Ba6Cd2In3Na (Immm), biaxial ε_∥ = +2%, (010) plane
functional: PBEsol
remark: without LO-TO splitting
top zone-centre optical mode: 129 cm-1

InGaN2 (P3m1), at 6 GPa
functional: r2SCAN
remark: without LO-TO splitting
top zone-centre optical mode: 694 cm-1

Al3Fe4Mn2Sn3 (Imm2)
functional: r2SCAN
E_form: -0.03 eV atom⁻¹

Ca2SSe2Sn (Imm2)
functional: PBEsol
remark: doubtful
ε(0): 38.1

Ba2AlO3Cl (P4/nmm)
functional: PBEsol
Debye temperature (elastic): 343.8 K

BaMn2NAs (I4mm)
functional: SevenNet-0 (machine-learned potential)
elastic modulus C44: 13.03 GPa
Poisson's ratio (Voigt–Reuss–Hill average): 0.350
longitudinal wave velocity of the polycrystalline aggregate: 4.146 km s⁻¹
speed of sound (shear waves, polycrystal): 1.993 km s⁻¹
Debye temperature (elastic): 259.1 K

Al4Pt2Ru (R-3m)
functional: PET-OMAD-S (machine-learned potential)
average volume per atom: 15.0 Å3/atom

Bi3Cd3S2Sc3Se (Cm)
functional: BEEF-vdW
remark: doubtful: the gap is so narrow that the bands may be crossed or inverted
calculated minimum direct band gap: 0.152 eV